Calculated properties

We ran PBE0-D3(BJ)//ωB97X-D3(BJ) on the gas-phase ion-pair formation e⁻ + GeMeI3 → GeMeI2⁺ + I⁻ + e⁻ (remark: not checked against measurements) and found that its 0 K thermochemical threshold energy is 6.85 eV.